Simulation summary

With HISS, we obtain for O_i defect in amorphous In-Ga-Zn oxide, cation ratio In:Ga:Zn = 1:1:2 (at a site where it rests at charge 0 as a peroxide ion, with O bonded to Ga at 1.97 Å, Ga at 2.05 Å, and O bonded to Ga at 1.92 Å, Zn at 1.95 Å, Fermi level at the conduction band minimum, against ½O2) (remark: a learned potential made the glass; not checked against measurements, and a related check on crystals missed; a single hole may be bound too weakly; one site in one model; includes a lasting rearrangement of the glass) a defect formation energy, q = -1 of 0.10 eV.
Calculations on an O atom (neighbours Ga at 1.84 Å (which has 4 O), In at 2.10 Å (6 O), In at 2.17 Å (6 O); 2.51 Å from the defect) at an O vacancy (charge 0; the missing O was bonded to 1 In and 2 Ga; nearest metals Ga at 1.5 Å, In at 1.9 Å, Ga at 2.4 Å, Ga at 2.7 Å and Ga at 3.5 Å) in a-In-Ga-O (cation ratio In:Ga = 3:1) with HSE06 on r2SCAN geometries (remark: such values missed their lab check; a learned potential made the glass) yield a ¹⁷O QCC (C_Q) of 5.05 MHz and an electric-field-gradient (EFG) asymmetry η of 0.40.